Ga3In5Te2Se6 [Cm], ultrathin sheet, number of layers: 1 / DFT (LDA) / ionization potential: 5.86 eV
Ga2In2Se5Te [Cm] / HISS / calculated direct gap E_g,dir: 1.195 eV
Cr4V3 (11-20) [R3m], film thickness 10.1 Å / DFT (r2SCAN) / E_vac − E_F: 4.82 eV
Li2KSbSe4 [I-42m], point defect Bi(Se), sublattice concentration 1/16 / DFT (LDA) (remark: doubtful) / net μ_spin per cell: 0.197 μ_B / maximum spin magnetic moment on a single atom: 0.036 μ_B
Cu2PtCo2 (110) [Immm], film thickness 8.4 Å / hybrid DFT (HSE06) / calculated E_g: 0.00 eV
V3Cr3W2 [R-3m] / AM05 (remark: doubtful: it includes the strain energy of another functional's geometry) / mixing enthalpy with respect to Im-3m V3W5 and Im-3m V3Cr5: 48.40 meV per atom
AlSr2BaO4F [I4/mcm], point defect Ge(Al), sublattice concentration 1/4 / r²SCAN+D3(BJ)-ATM / net μ_spin per cell: 1 μ_B / maximum spin magnetic moment on a single atom: 0.152 μ_B
Ga2AlCuIr4 [Amm2] / HISS / calculated E_g: 0.00 eV
NbOBr2 (niobium oxide dibromide), vanadium substituting for Nb in a sheet, sublattice concentration 1/8 / DFT (LDA) / EA: 4.78 eV
In2Sc2YN5 [R3m] / PET-MAD-S 1.6 (machine-learned potential) / single-crystal elastic constant C44: 89.88 GPa / ν_H: 0.248
HfCuInSe3 [Cmcm], point defect Zn(In), sublattice concentration 1/6 / DFT-PBEsol (remark: doubtful) / substitutional energy: 1.07 eV
CaCrO4 (calcium chromate) [Imma] / SCAN (remark: doubtful: it includes the strain energy of another functional's geometry) / heat of formation: -2.48 eV atom⁻¹ [lab value: CaCrO4 (I41/amd): formation enthalpy = -1379 kJ/mol (298.15 K)]
BaBiS2F [P4/nmm], (100) surface, 10.5 Å film / hybrid DFT (HSE06) / average nearest-neighbor distance: 2.571 Å / slab thickness between the outermost nuclei: 8.997 Å / shortest interatomic distance d_min: 2.383 Å
Ti4Fe [I4/m], (100) surface, 7.1 Å film / r²SCAN+rVV10 / E_vac − E_F: 3.60 eV
In6ZnBa [P4/mmm], neutral point defect V(Ba), 32-atom cell, μ_i = μ_i(pure element) / r²SCAN+rVV10 / defect formation enthalpy ΔH_f: 3.17 eV
Co2Ti2Y (100) [I4/mmm], film thickness 16.4 Å / DFT-PBEsol / E_vac − E_F: 3.82 eV